Crystal & Symmetry & System & Method & Remark & Result \\
\hline
UO$_2$Br & No. 63 & sheet, 2 layers thick & rVV10 & - & largest spin moment on one atom 0.863 μB \\
Al$_3$Cu$_2$Ru & No. 123 & - & r2SCAN+SOC & doubtful & density of states within about 0.4 eV of the Fermi level 0.210 states/eV per atom \\
NaAgInGaTe4 & I-4 & - & r²SCAN & - & volume 34.0 Å³/atom \\
4H(a)-tantalum diselenide & - & antimony-for-tantalum substitution (site 1 of 3), 1 in every 12 substituted & r2SCAN+D3(BJ) & - & density of states within about 0.4 eV of the Fermi level 0.589 states/eV per atom \\